Task: estimate the r²SCAN+rVV10 result for perovskite SrTiO3 with 2 Sc substituting for Ti and 1 O vacancy per 4 formula units (lowest in energy of the arrangements tried, relaxed to σ_ij = 0, Cm space group) (remark: not checked against measurements).
Answer: Sc-site ECoN 5.2, maximum scandium offset with respect to its site in the ideal structure 0.26 Å, average Ti bond length 1.905 Å, smallest nearest-neighbor distance around Ti 1.804 Å, Ti-site ECoN 5 and maximum titanium offset with respect to its site in the ideal structure 0.19 Å

Task: estimate the r²SCAN+rVV10 on rev-vdW-DF2 geometries result for an ordered monolayer of the phosphonic acid C2H7O3P (R-PO(OH)2 → RPO3H* + H*, R = ethyl, H* on a surface anion) on bare (001) surface of the monoclinic polymorph of HfO2 (remark: not checked against measurements; a small difference, which magnifies errors; at one density or more, protons moved, so the layer isn't quite the equation's product; at one density or more, includes a rearrangement of the surface).
Answer: reaction energy ΔE_r per molecule inserted into the monolayer (from 2.53 to 3.79 molecules/nm², negative if downhill) -2.8 eV

Task: estimate the r²SCAN molecular dynamics result for the aluminum recoil atom in Al2O3 (corundum phase, site bonded to 6 oxygen atoms, 190-atom box at 0 K, one simulation with 39.1 eV transferred to the atom, knock-on in the [0.57 0.43 -1 -0.31] direction, 3° from head-on with a bonded neighbor, initial line of flight missing the oxygen atom 1.9 Å ahead by 0.1 Å).
Answer: number of aluminum vacancies remaining 0.00, number of oxygen vacancies remaining 1, final N_int + N_off-site + N_antisite 2, number of replacement atoms (excluding antisites) 0.00 and distance between the initial and final positions of the primary knock-on atom (PKA) 0.1 Å

Task: estimate the r2SCAN meta-GGA result for wurtzite AlN with Sr on 8.33% of the cation sites and Hf on 8.33% of the cation sites (stress-free, one quasi-random Al40Sr4Hf4N48 cell) (remark: not checked against measurements).
Answer: unit-cell edge length a 3.220 Å and c-axis lattice constant 5.098 Å

Task: estimate the transition-state theory on RPBE//r²SCAN+rVV10 result for the reaction H* + H* → H2(g) (recombinative desorption) at neighbouring atoms of two dimers in one row (Si-H and Si-H) on otherwise clean Si(001)-2×1 having one Sn atom as dimer partner of the first atom (2.36 nm² supercell) (remark: r2SCAN+rVV10 missed its lab check on barriers).
Answer: log10 of the rate coefficient for crossing the barrier, in s⁻¹, at 400 °C -0.3, log10 of the rate coefficient for crossing the barrier, in s⁻¹, at 600 °C 2.8, log10 of the rate coefficient for crossing the barrier, in s⁻¹, at 800 °C 4.8 and log10 of the rate coefficient for crossing the barrier, in s⁻¹, at 1000 °C 6.2

Q: What does HSE06 hybrid DFT give for an Si2=N• dangling bond near the Si3N4/polar GaN interfaces (4.8 Å into the amorphous Si3N4 from interface 2, the N face, (000-1), of GaN against Si3N4, total charge 0, reaction: N• + H2 → N-H + H) (remark: one path at one site in one model; not checked against measurements)?
A: The forward reaction barrier is 0.08 eV, the activation energy for the reverse reaction, E_a,r is 0.58 eV and the ΔE = E_final − E_initial is -0.50 eV.

Task: estimate the r²SCAN+rVV10 result for one H2O molecule in phosphosilicate glass (P/Si molar ratio 0.125, simulated as Si32P4O74) (at rest in the lowest-energy site of one cell, centered 2.3 Å from the nearest atom of the pristine glass, shortest contact H–O 2.00 Å) (remark: the glass is a bond-switching model).
Answer: highest harmonic frequency of the guest (host atoms fixed) 3770 cm⁻¹, 2nd highest guest harmonic frequency in the frozen-host approximation 3420 cm⁻¹, harmonic wavenumber ν̃ of the 3rd highest guest mode in a rigid glass matrix 1600 cm⁻¹, 4th largest harmonic wavenumber of the guest species with the host immobilized 720 cm⁻¹, 5th largest harmonic wavenumber of the guest species with the host immobilized 690 cm⁻¹ and 6th largest harmonic wavenumber of the guest species with the host immobilized 400 cm⁻¹

Task: estimate the r²SCAN+rVV10 result for the reaction [C3H7O]* + HfCl4 → Cl* + [C3H7O]HfCl3 at a full inhibitor layer of isopropanol (bound by iPrOH → C3H7O* + ½ H2; 3.8 per nm²) on clean (0001) facet of Ru (surface cell area 1.57 nm²) (remark: not checked against measurements; from a constrained structure, not a true saddle; the top may be a constrained point on the way into the layer).
Answer: E_TS − E(separated reactants) 0.06 eV